First-principles data

GGA-PBEsol run on single Co adatom on Cu(100) with 0.25 ML Al substituted into the top layer (remark: the same calculation in r2SCAN+rVV10 missed its lab check on metal adatoms; the added element's arrangement is assumed) finished: adsorption energy referenced to the isolated gas-phase atom (negative if bound) = -3.874 eV